Calculated properties

Q: What does HSE06+D3(BJ) give for YHBrI (P-3m1)?
A: The mean atomic volume is 22.9 Å³ per atom.

Task: estimate the r2SCAN result for IrCoNb2Si2 (P-4m2).
Answer: harmonic mean of the directional hole effective masses 0.453 m_0

Q: What does PET-OMAD-S (machine-learned potential) give for Al4NAs3 (Pmm2)?
A: The enthalpy of formation is -0.51 eV per atom.

Task: estimate the DD-r2SCANH result for Ga2BaSe4 (Cccm).
Answer: computed electronic band gap 3.24 eV

Task: estimate the HSE06+D3(BJ) result for sulfur (C2221).
Answer: conduction-band effective mass 0.74 m_0

Q: What does RPA@r2SCAN give for Cu3Ni2Zr (P6/mmm)?
A: The enthalpy of formation is -0.16 eV per atom.

Q: What does LAK give for Co3Ca2As4 (P4mm)?
A: The N(E) within ~0.2 eV of E_F is 0.514 states/eV per atom, the spin polarization near E_F is -17.44 % and the maximum spin magnetic moment on a single atom is 1.310 μB.

Q: What does rVV10 give for Ta2Nb2S7Te (Pm) (in the unit cell of Nb2Re2S7Te)?
A: The N(E) within ~0.4 eV of E_F is 0.661 states/eV per atom, the modulus of rigidity (Hill average) is 23.09 GPa, the polycrystalline Young's modulus (Hill) is 61.64 GPa and the VRH Poisson's ratio is 0.335.

Task: estimate the r2SCAN result for Pb3Pt2Se3Te2 (R-3m).
Answer: enthalpy of formation -0.24 eV per atom

Task: estimate the PET-OMat-S+D3(BJ) (machine-learned potential) result for Pt2ZrS2Se4 (Cm) (remark: without LO-TO splitting).
Answer: highest optical phonon frequency at Γ 355 cm-1

Task: estimate the BEEF-vdW result for Sr2Mn4Si3Ge (Amm2) (remark: doubtful: it includes the strain energy of another functional's geometry).
Answer: enthalpy of formation -0.31 eV per atom

Task: estimate the HSEsol result for silver thiogallate (R3m) (in the unit cell of AgAlS2).
Answer: conduction-band effective mass 0.29 m_0